Task: estimate the r²SCAN+U result for Sr3Co2O6 in C2/c.
Answer: cell volume per atom 12.6 Å³/atom

Task: estimate the r²SCAN+rVV10 result for NaMgSb in P4/nmm.
Answer: heat of formation -0.64 eV atom⁻¹

Q: What does DFT-r2SCAN give for the DyNi4In6(110) surface in I-42m?
A: The DFT-r2SCAN adsorption energy of atomic hydrogen is -0.79 eV, the OH adsorption energy (r2SCAN) is -1.26 eV and the E_ads(H) − E_ads(OH) (r²SCAN) is 0.47 eV.

Task: estimate the DFT-r2SCAN result for the ZrAu4(100) surface in Pnma.
Answer: γ_surf 1.26 J/m2

Task: estimate the DFT-r2SCAN result for the Sc3SeS3(100) surface in I4132.
Answer: molecular H2 adsorption energy (DFT, r2SCAN) -0.19 eV

Q: What does r²SCAN+rVV10 give for the (100) surface of MgSc2S4 in Fd-3m?
A: The γ_surf is 0.73 J/m2.

Q: What does DFT-r2SCAN give for CuZr4Se8 in F-43m?
A: The bulk modulus K is 57 GPa.

Task: estimate the DFT-r2SCAN result for zinc at an interstitial site (Zn(i)) in Hf5Si4 in P41212.
Answer: binding energy of a single interstitial Zn atom -2.73 eV, voltage on addition of one Zn atom -1.37 V, ΔV on adding one Zn atom 17.7 Å³ and change in total cell magnetisation on addition of one zinc atom 0.00 μ_B

Q: What does DFT-r2SCAN give for ZnAl2GeN4 in I-42m?
A: The net spin moment is 0.00 μB/atom.

Task: estimate the DFT-r2SCAN result for the Fe3Ir(331) surface in Fm-3m.
Answer: work function 4.50 eV

Task: estimate the DFT-r2SCAN result for the MnCo3Ge2(10-14) surface in P-3m1.
Answer: work function 4.63 eV

Task: estimate the DFT-r2SCAN result for Sr3Ta4O12 in Im-3m.
Answer: cell volume per atom 13.4 Å³/atom

Q: What does r²SCAN+rVV10 give for AgAsSe3F6 in C2/m?
A: The heat of formation is -1.57 eV atom⁻¹.

Task: estimate the DFT-r2SCAN result for the (10-17) surface of Ta2Cr2C3 in R-3m.
Answer: molecular H2O adsorption energy (DFT, r2SCAN) -0.76 eV

Q: What does r²SCAN+U give for the (211) face of CoMn2O4 (cobalt manganite) in I41/amd (remark: may be polar)?
A: The γ_surf is 1.39 J/m2.

Task: estimate the DFT-r2SCAN result for Ti3Sn7O20 in Cmmm.
Answer: calculated band gap 2.38 eV